ωB97X-D3(BJ) predicts that the gas-phase abstraction SiH(N(CH3)2)3 + Br → SiH(N(CH2)(CH3))(N(CH3)2)2 + HBr has an interatomic distance R(Br-H) of the newly created bond in the second product of 1.42 Å, a MBO of the newly formed Br–H bond in product 2 of 0.99 and a partial atomic charge of bromine in the second product (Hirshfeld method) of -0.10 e.

binary-encounter-Bethe (BEB) theory on Hartree-Fock orbitals with an ωB97M-V threshold gives gaseous Ni(PH3) (name: (phosphine)nickel) (remark: not checked against measurements; its ionization threshold is unsure) a total electron-impact ionization cross section at 50 eV of 9.19 Å², a total electron-impact ionization cross section at 70 eV of 9.79 Å², a total electron-impact ionization cross section at 100 eV of 9.80 Å², a total electron-impact ionization cross section at 200 eV of 8.51 Å², a total electron-impact ionization cross section at 500 eV of 5.62 Å² and a total electron-impact ionization cross section at 1000 eV of 3.61 Å².

r²SCAN+rVV10 predicts that a T-phase (P42/nmc) HfO2 (112) film with 8 layers of metal ions and vacuum on both sides (Miller indices referred to a 3.6 × 3.6 × 5.2 Å cell, 1 H2O adsorbed per 36 Å² surface cell on each side) (remark: not checked against measurements; it may have no barrier to the lower form; only metastable) has a surface relaxation of the metal-layer spacing d_1,2 compared with the bulk crystal (first layer outermost, mean of both surfaces) of -7.9 %, a surface relaxation of the metal-layer spacing d_2,3 compared with the bulk crystal (first layer outermost, mean of both surfaces) of 5.0 %, a surface relaxation of the metal-layer spacing d_3,4 compared with the bulk crystal (first layer outermost, mean of both surfaces) of -0.1 % and a surface relaxation of the metal-layer spacing d_4,5 compared with the bulk crystal (first layer outermost, mean of both surfaces) of -0.2 %.

DFT-HSE06 predicts that Cr_Ge in argutite (GeO2) (N↑ − N↓ equivalent to 1 μB at q = +1 and 2 μB at q = 0) (remark: such barriers missed their lab check, and real ones can be far lower) has a classical barrier to electron trapping by the defect in charge state +1, from configuration-coordinate curves of 2.25 eV, an Eb,p (classical, CC diagram, q = 0 before capture) of 0.10 eV and a Marcus barrier for hole capture in charge state 0 of 0.10 eV.

r²SCAN on HSE06 geometries predicts that Au_Al in wurtzite AlN (charge -1, spin 1/2, about C3v symmetry, nucleus: Al with 4 N at 1.86 to 1.91 Å, 3.11 Å from the atom with the most spin, mean of 3 alike) has a ²⁷Al quadrupolar coupling constant of 3.98 MHz and a net spin within the atom's Voronoi cell of 0.001 electrons.

rev-vdW-DF2 predicts that the reaction Al(N(CH3)2)2(iPr-amd)* → Al(N(CH3)2)2* + iPr-amd* on Al/Cu-terminated η2-CuAl(001) (axes b < c < a) (iPr-amd: N,N'-diisopropylacetamidinate) (remark: this method puts whole depositions too far uphill) has a reaction energy relative to isolated adsorbed species, without coadsorbate interactions of -0.78 eV.

ωB97M-V/C-PCM//B3LYP-D4 gives the breaking of the Si-N bond in a cluster model of SiBN, Si(NH2)3-NHBH2, on reaction with HF2⁻ in the aqueous phase (associative attack at 1 molar etchant, with 3 more water molecules included explicitly) (remark: this method missed its lab check) a first transition-state free energy with respect to infinitely separated reactants (silicon–fluorine bond formation and hydrogen transfer, 25 °C) of 59.2 kJ mol⁻¹, a Gibbs free energy change for forming the intermediate adduct from the separated reactants at 25 °C of 57.1 kJ mol⁻¹ and a Gibbs energy of the Si–N cleavage/H-transfer transition state TS2 at 25 °C relative to the reactants at infinite separation of 76.2 kJ mol⁻¹.

HSE06 ΔSCF on r²SCAN+rVV10 geometries gives a surface Ga atom (bonded to 3 As, and to C of the adsorbate; 0.3 Å below the adsorbate-free surface's top heavy atom) beside intact adsorbed MgCp2 on clean GaAs(110) surface (areal coverage of 0.74 per square nanometer) (remark: its lab check passed, but had no case like this; partly dissociated, with a bond stretched by over 18%) a Ga 2p3/2 relative binding energy (substrate line set to zero) of -0.07 eV.

DFT-HSE06 gives Mn_i in diamond-cubic Ge (at the measured lattice, charge +1, spin 2, about C3v symmetry, nucleus: Ge with 4 Ge at 2.44 to 2.45 Å, 6.32 Å from the atom with the most spin, mean of 6 alike) (remark: the isotropic part lacks core polarization) a ⁷³Ge principal hyperfine coupling constant of smallest magnitude of 1.33 MHz, an intermediate-magnitude principal value of the ⁷³Ge hyperfine tensor of 1.43 MHz and a largest-magnitude principal value of the ⁷³Ge hyperfine tensor of 1.47 MHz.

optB88-vdW//rev-vdW-DF2 predicts that CH3C(CH2)CH2 on Al/Ru-terminated RuAl(110) (remark: the same calculation in rev-vdW-DF2 missed its lab check) has an energy of formation from CH4(g) and H2(g) of 2.29 eV.

r²SCAN+rVV10 gives a gain peak (mostly the umbrella of CH3 bonded to N) in the infrared difference spectrum (after less before, reacting groups only, field normal to the surface, 20 cm-1 line width) of the step Hf(NMe2)4 → Hf(NMe2)3* + NMe2* on bare (111)-oriented Al (simulation cell of 1.1 nm²) (remark: such values missed their lab check in r2SCAN+rVV10; the product may have lower forms) a harm. freq. of 1438 cm-1.

HSE06 ΔSCF on r²SCAN+rVV10 geometries predicts that an N atom (in CH5GaN; bonded to 2 H and Ga; accepting 2 H bonds from N) of the adsorbed product of the step N-GaMe2* + NH3 → N-GaMe(NH2)* + CH4 (earlier: GaMe3 binds at N-H and loses Me as CH4) on NH2/H-terminated GaN(10-10) (one NH2 on each top-layer Ga, one H on each top-layer N) (areal coverage of 1.01 per square nanometer) (remark: its lab check passed, but had no case like this; the product may have lower forms) has a BE(N 1s) relative to E_vac of the surface prior to adsorption (single-line experimental calibration) of 402.08 eV and a N 1s relative binding energy (substrate line set to zero) of 0.89 eV.

HISS gives near-interface N_O in an a-HfO2/a-InGa3Zn2O8 stack (site with 3 Hf and 1 Zn neighbors in amorphous HfO2, 1.9 Å away from interface 1) (remark: one site in one model; a metastable level in HSE06; the same calculation in HSE06 missed its lab check) an E(0/-1) − EV, with EV of amorphous InGa3Zn2O8 of 2.72 eV.

B3LYP-D4/C-PCM gives the first transition state in the aqueous cleavage of the Al-N bond of Al(OH)2(H2O)-NHAl(OH)2(H2O) (a cluster model of AlN) by H2O2 (keeping its O-O bond) (3 further explicit waters, etchant at 1 mol/L, a path on which the metal first binds the new group; at this point: Al-O forms and 2 H transfers) an Al–N distance to the leaving group of 1.934 Å, an unsigned wavenumber of the imaginary mode of 1054 cm-1, a length of the partially formed Al-O bond of 2.027 Å and an angle θ between the incipient bond and the bond to the leaving group (LG) of 85 degrees.

PW6B95-D3(BJ)//ωB97X-D3(BJ) predicts that the gas-phase proton-transfer reaction Sn(CH3)F3 + HF → SnF4 + CH4 (remark: the same calculation in ωB97M-V missed its lab check on activation energies) has a Δ‡H at 298 K (singlet PES, referenced to separated reactants) of 120.5 kJ mol⁻¹.

rev-vdW-DF2 gives the band of the in-plane vibration of H bonded to three Rh (the lower in wavenumber of 2 such; one mode per cell) at the reacting site after the step N2H4 → NHNH2* + H* (N2H4 dissociates at a bond to H) on bare Rh(111) (1.0 nm² cell) (remark: not checked against measurements; the product may have lower forms) an infrared intensity per cell for polarization perpendicular to the surface of 0.0 km/mol.

r²SCAN-D4//ωB97X-D3(BJ) (ωB97X-V for some structures) gives the gas-phase oxidative addition MoCp(CO)(NO) + HBr → MoHCpBr(CO)(NO) (remark: the same calculation in ωB97M-V missed its lab check on transition metals' reaction enthalpies; the path may end in a higher isomer of the product) a molar reaction enthalpy ΔrH at T = 298 K of -186.5 kJ mol⁻¹.

DFT-r2SCAN predicts that sodium diffusing interstitially in Mo3Si (Pm-3n, No. 223) (remark: not checked against measurements) has a barrier to long-range 3D migration of 0.55 eV and a solution energy at the highest saddle point, relative to bulk Na of 10.17 eV.

r²SCAN ΔSCF on r²SCAN+rVV10 geometries gives a Sb atom (in C6H18BiClSbSi2; bonded to 2 Si and Bi) of the adsorbed product of the step O-BiCl2* + Sb(SiMe3)3 → O-BiCl(Sb(SiMe3)2)* + SiMe3Cl (earlier: BiCl3 binds at O-H and loses Cl as HCl) on α-cristobalite SiO2(101) surface with 4.9 single silanol groups per nm² (areal coverage of 0.61 per square nanometer) (remark: not checked against measurements; the product may have lower forms) an initial-state part of the Sb 3d5/2 shift (relative to Sb bonded to 3 Si in gaseous Sb(SiMe3)3) of 1.00 eV.

DFT-r2SCAN predicts that interstitial hydrogen near the interface of amorphous SiO2 on (-201) β-Ga2O3 (1.5 Å deep in the amorphous SiO2 measured from interface #2, number of bonds: 1 to O for charge +1 e, 1 to Ga for charge -1 e) (remark: one site in one model; the H stays a proton, with its electrons on the stack's own atoms; the same calculation in HSE06 missed its lab check) has an effective correlation energy U for defect charge q = 0 of -1.63 eV.

DFT-r2SCAN predicts that F on O's site next to Si on Y's site in cubic Y2O3 (Ia-3) (charge -2, on the Y site with 6 O at 2.25 to 2.33 Å, atom: Y with 1 F at 2.19 Å and 5 O at 2.19 to 2.41 Å, 2.2 Å from the defect) has a QTAIM atomic charge of Y in the ground state of 2.21 e and a defect-induced change in the Bader charge on yttrium of 0.00 e.

RPBE//rev-vdW-DF2 gives the dissociation of adsorbed Si2H6 into adsorbed SiH3SiH2 and adsorbed H on the Si-terminated (011) surface of PtSi (b < a < c setting) precovered with 15.8 Si per nm² (A = 1.58 nm²) (remark: the surface itself rearranges; the layer rearranges into a lower form than its reference; an adsorbed state may be short-lived; the search may have missed a lower arrangement of the layer) a reverse activation barrier from the separately adsorbed products of 1.78 eV.

DFT-r2SCAN gives C diffusion along the coincidence interface of Cu(111) with N-terminated wurtzite AlN(000-1) (matched at 13:9 surface cells, rotated by 13.9°, AlN strained by -2.2% and -2.2%) (remark: this method missed its lab check; an idealized interface; the cell's two interfaces act on each other across the thin layer) a solute segregation energy from the preferred site in bulk copper (negative for binding) of -0.58 eV.

rev-vdW-DF2 gives the reaction Al(CH3CH(CH2)CH3)3* → Al(CH3CH(CH2)CH3)2* + CH3CH(CH2)CH3* on Al/Sc-terminated Al3Sc(111) precovered with 2.0 acac per nm² (2.03 nm² cell, acac: acetylacetonate) (remark: this method missed its lab check on clean surfaces' barriers; the layer rearranges into a higher form than its reference, and a lower one may exist; it binds differently on the clean surface) an ETS(covered) − ETS(clean), both relative to the gas phase of 0.75 eV.

DFT-r2SCAN gives an O atom (bonded to 1 In and 2 Ga; 3.19 Å from the defect) at an O vacancy (charge 0; the missing O was bonded to 2 In and 1 Zn; nearest metals In at 1.8 Å, Zn at 2.0 Å, In at 2.1 Å, In at 3.5 Å and Ga at 3.5 Å) in a-InGaZnO (In:Ga:Zn = 4:2:3) (remark: such values missed their lab check; a learned potential made the glass) an oxygen-17 quadrupolar coupling C_Q of 5.20 MHz and a quadrupolar asymmetry parameter ηQ of 0.15.

LAK on r²SCAN geometries gives an O atom (bonded to 3 In and 1 Ga; 3.95 Å from the defect) at interstitial H (charge -1; as H on metal; nearest metals In at 1.8 Å, In at 1.9 Å, Zn at 2.7 Å, Zn at 3.0 Å and In at 3.2 Å) in a-InGaZnO (In:Ga:Zn = 2:1:1) (remark: such values missed their lab check; a learned potential made the glass; usually not the lowest form at this charge; the sign means little, as η is near 1) an oxygen-17 quadrupolar coupling C_Q of -1.92 MHz.

r²SCAN ΔSCF on r²SCAN+rVV10 geometries gives an N atom (in C9H17N2Zr; bonded to 2 C and Zr) of the adsorbed product of the step O-H* + ZrCp(NMe2)3 → O-Zr(C5H5)(NMe2)2* + HNMe2 on hydroxyl-terminated beta-Ga2O3 (010) surface carrying 5.8 OH/nm² at terminal sites and 5.8 OH/nm² at bridging sites (areal coverage of 0.73 per square nanometer) (remark: its lab check passed, but had no case like this; the product may have lower forms) a BE(N 1s) relative to E_vac of the surface prior to adsorption (single-line experimental calibration) of 402.46 eV.

B3LYP-D4/C-PCM predicts that the transition state in the aqueous cleavage of the Sc-O bond of Sc(OH)2(H2O)-OSi(OH)3 (a cluster model of a silicate of Sc) by acid hydrolysis with H3O⁺ (3 further explicit waters, etchant at 1 mol/L, hydrolysis; at this point: Sc-O breaks) has a Sc–O distance to the leaving group of 3.053 Å and an unsigned wavenumber of the imaginary mode of 89 cm-1.

DFT-HSE06 gives a nearest-neighbor Al_In–Zn_In pair in bixbyite In2O3 (charge 0, spin 1/2, on the In site with 6 O at a mean 2.18 Å and the In site with 6 O at a mean 2.19 Å, about C1 symmetry, nucleus: Al with 6 O at 1.91 to 2.02 Å, part of the defect, 1.99 Å from the atom with the most spin) (remark: a lower, rearranged state exists; the isotropic part lacks core polarization) a ²⁷Al principal hyperfine constant Aii (smallest in magnitude) of -17.6 MHz, an intermediate-magnitude principal value of the ²⁷Al hyperfine tensor of -20.1 MHz and a principal ²⁷Al hyperfine coupling of largest magnitude of -20.3 MHz.

LC-ωPBE-D3(BJ)/SMD//B3LYP-D4 predicts that the aqueous HF + H3PO4 etch step that breaks the Si-O bond of the SiO2 model cluster Si(OSiH3)3-OH (microsolvated by 3 additional H2O, c(preassociated etchant) = 1 mol/L, associative path) (remark: this method missed its lab check) has a free energy of intermediate 1 (adduct) at 25 °C with respect to the separated reactants of 41.4 kJ mol⁻¹.

r²SCAN+rVV10 predicts that the reaction Si-N + HBr → Si-Br + H-N of one molecule with one Si-N bond in amorphous SiOCN network in which 11% of the atoms are hydrogen (simulation cell Si40O40N18C10H14) (at one 1.75 Å bond picked for a low transition state and for a low product, with the attacked Si bonded to 2 O and 2 N, and the leaving N to 3 Si at angles of 125° and 126° to the bond, in the product) (remark: the glass is a bond-switching model) has a Bader effective charge of the Si being attacked of 3.10 e, a Bader charge on the leaving N atom of -1.98 e, a QTAIM charge of the molecule's Br atom of -0.68 e and a partial charge (Bader) on the transferred H of 0.45 e.

harmonic transition-state theory on rev-vdW-DF2 gives the surface reaction Ti(N(CH3)2)Cl2(ads) → TiCl2(ads) + N(CH3)2(ads) on Ti5Si3(0001) with mixed Si/Ti termination (remark: this method missed its lab check on barriers; the program warned about an electronic state) a log10 of the forward rate constant in s⁻¹ at 200 °C of 6.6, a log10 of the forward rate constant in s⁻¹ at 300 °C of 7.6, a log10 of the forward rate constant in s⁻¹ at 400 °C of 8.4 and a 300 °C reverse rate constant per site at unit coverages, log10(k/s⁻¹) of 7.9.